Computed values

| crystal | symmetry | system | theory | remark | net spin magnetisation per cell [Bohr magnetons] | max. atomic spin moment ms [Bohr magnetons] |
|---|---|---|---|---|---|---|
| AlGa2BN4 | #6 | neutral boron vacancy (V_B), 32-atom cell | LAK | - | 3 | 0.545 |
| Cd2ZrO4 | Fd-3m | neutral Zr vacancy, 28-atom cell | PBEsol | - | 4 | 0.468 |
| rutile NiF2 | P42/mnm | neutral F vacancy, 24-atom cell | PBEsol+U | - | 0.996 | 1.854 |
| Ta3VO10 | Amm2 | neutral Ta vacancy (site 3 of 3), 28-atom cell | WC | doubtful: the moment doesn't fit the electron count, so bands are partly filled on this k-mesh | 3.901 | 0.670 |